formula & space group & functional & result \\
\hline
Magnéli phase V$_{6}$O$_{11}$ (010) surface & - & r2SCAN & surface energy 1.06 J/m2 \\
SnNiLiO$_{4}$ (101) surface & Imma & r2SCAN & ionization potential 5.22 eV \\
Fe$_{2}$Y$_{3}$Si$_{3}$ & Cmcm & r2SCAN & shear modulus 69 GPa; Young's modulus 165 GPa \\
Bi$_{2}$Y$_{2}$O$_{7}$ (101) surface & P2$_{1}$ & r2SCAN & ionization potential 5.69 eV \\